rhombohedral Li8O6Pb (R-3); r2SCAN (remark: doubtful); mh* (harmonic average over directions) 1.609 m0
cubic CdIn4O8Zn (F-43m); SevenNet-0 (machine-learned potential) (remark: without LO-TO splitting); maximum zone-center phonon frequency (no LO-TO splitting) 587 cm^-1
tetragonal MoO6Se (P4/mmm), pressurized to 7.5 GPa; SevenNet-l3i5 (machine-learned potential); cell volume per atom 12.8 A^3/atom
tetragonal Al3As5Ga2 (I-4m2), +0.8% (001) biaxial strain; PBE (remark: without LO-TO splitting); maximum zone-center phonon frequency (no LO-TO splitting) 370 cm^-1
monoclinic Hg4Se3Te3Zn2 (Pm), +3% (100) biaxial strain; PBEsol; E_strain 11.19 meV per atom; mean in-plane stress (negative in compression) 2.067 GPa
tetragonal Co2Fe3Pd (P4/mmm), lattice fixed to that of Fe3Co2Ni; revPBE; DOS within ~0.2 eV of EF 0.961 states/eV per atom; spin polarization near the Fermi level -70.90 %; highest spin moment of any atom 2.847 μB
rhombohedral AlB5N6 (R3), pressurized to 6 GPa; PW91; computed E_gap 5.22 eV
gray antimony (Sb), +3.6% (0001) biaxial strain; PBE; E_strain 22.32 meV per atom; mean in-plane stress (negative in compression) 3.022 GPa
marcasite-type OsSb2, -1% axial strain in the [100] direction; r2SCAN (remark: without LO-TO splitting); maximum zone-center phonon frequency (no LO-TO splitting) 235 cm^-1
Mn6AlGaC2 (P4/mmm); SevenNet-0 (machine-learned potential); cell volume per atom 11.1 A^3/atom
InAl3P2As2 (P3m1); PBEsol; cell volume per atom 22.8 A^3/atom
tetragonal C3Ge2PbSi4 (I-4m2); GFN1-xTB (tight binding) (remark: without LO-TO splitting); maximum zone-center phonon frequency (no LO-TO splitting) 561 cm^-1
tetragonal NbSe8Ta (P422); PBEsol; lowest q = 0 optical phonon frequency ν_opt (minus sign if imaginary) 91.83 cm^-1
rhombohedral Li3Ni3O8V (R-3m); r2SCAN+rVV10; magnetic moment 0.27 μB/atom
tetragonal Co3Mn2Ni3 (P-4m2), -1% axial strain in the [001] direction; PBE; DOS within ~0.2 eV of EF 1.374 states/eV per atom; highest spin moment of any atom 2.892 μB; E_strain 0.379 meV per atom; tension-positive uniaxial stress -1.383 GPa
FeOF (Pmn21); LDA; highest spin moment of any atom 3.808 μB; vs observed: FeOF (tetragonal, P42/mnm): ordered moment 4.8 μB (for Fe, neutron diffraction)